Simulation summary

crystal & space group & system & functional & remark & result \\
\hline
WRu$_3$ & Pm-3m, #221 & - & DFT (PBE) & - & electronic density of states near the Fermi level (within about 0.2 eV) 0.910 states/eV per atom; Fermi-surface average of v$_F$ 4.841 10⁵ m/s; Hill shear modulus 168.9 GPa; VRH-averaged elastic modulus E 429.9 GPa; elastic stiffness coefficient c$_{11}$ 459.2 GPa; elastic stiffness coefficient c$_{12}$ 242.5 GPa \\
HfTa$_2$C$_3$ & P-3m1, #164 & under biaxial strain of -3.6% in the (0001) plane & DFT (PBE) & - & electronic density of states near the Fermi level (within about 0.2 eV) 0.283 states/eV per atom; E(ε) − E(0) 61.39 meV/atom; average in-plane normal stress (+ tensile, − compressive) -23.77 GPa \\
hexagonal close-packed Y & - & - & r2SCAN+rVV10 & - & electronic density of states near the Fermi level (within about 0.2 eV) 1.801 states/eV per atom; Fermi-surface average of v$_F$ 3.045 10⁵ m/s \\
AuInSn3 & Cc & -1% uniaxial strain along [001] & LAK & - & electronic density of states near the Fermi level (within about 0.2 eV) 0.364 states/eV per atom \\
Cu$_3$Ag$_3$Sn$_2$ & Pmm2, #25 & under biaxial strain of +1% in the (001) plane & DFT-LDA & - & electronic density of states near the Fermi level (within about 0.2 eV) 0.261 states/eV per atom \\
GaAlNSb & R3m, #160 & - & DFT (PBEsol) & doubtful & electronic density of states near the Fermi level (within about 0.2 eV) 0.249 states/eV per atom; Fermi-surface average of v$_F$ 8.830 10⁵ m/s \\
Mn3Fe3Sn2N2 & P-4m2 & - & DFT (PBE) & - & electronic density of states near the Fermi level (within about 0.2 eV) 0.843 states/eV per atom; spin polarization P close to the Fermi level -0.62 %; largest atomic spin magnetic moment 2.188 Bohr magnetons \\
ZrIn3N4 & Pm-3m & - & r2SCAN meta-GGA & - & electronic density of states near the Fermi level (within about 0.2 eV) 0.275 states/eV per atom \\
Pt$_3$Zn$_3$Sn$_2$ & Pmm2, #25 & - & DFT-LDA & - & electronic density of states near the Fermi level (within about 0.2 eV) 0.307 states/eV per atom \\
B2 CoAl & Pm-3m, #221 & under an applied pressure of 6 GPa & PW91 & - & electronic density of states near the Fermi level (within about 0.2 eV) 0.399 states/eV per atom; Fermi-surface average of v$_F$ 2.934 10⁵ m/s; direction-averaged Drude plasma frequency 4.016 eV; direction-averaged ρλ 17.17 10⁻¹⁶ Ω m² \\
CoCuIn & P3m1, #156 & +1% (0001) biaxial strain, out-of-plane dimension fixed & DFT-LDA & - & electronic density of states near the Fermi level (within about 0.2 eV) 0.752 states/eV per atom; E(ε) − E(0) 3.093 meV/atom; average in-plane normal stress (+ tensile, − compressive) 3.863 GPa \\
WTiCSi & R3m, #160 & - & DFT (PBEsol) & - & electronic density of states near the Fermi level (within about 0.2 eV) 0.737 states/eV per atom; Fermi-surface average of v$_F$ 3.947 10⁵ m/s \\